DFT results

Formula, Symmetry, Case, Theory, Result
Mg2CuNiGe2, "Ibam, orthorhombic", -, HSE06 hybrid DFT, density of states within about 0.4 eV of the Fermi level 0.343 states/eV per atom
ZrRuSb, F-43m, -, r2SCAN+SOC, density of states within about 0.4 eV of the Fermi level 1.078 states/eV per atom
PdCoIn4, "P4/mmm, tetragonal", -, HSE06 hybrid DFT, density of states within about 0.4 eV of the Fermi level 0.421 states/eV per atom; shear modulus (Hill average) 35.83 GPa; Young's modulus (Hill average) 95.13 GPa; elastic constant C11 138.2 GPa; elastic constant C12 68.97 GPa; elastic constant C13 69.07 GPa
Nb4Mo3Rh, "Pmmm, orthorhombic", "Mn_Mo (14-fold site), substituted fraction x = 1/12", r2SCAN+SOC, density of states within about 0.4 eV of the Fermi level 0.624 states/eV per atom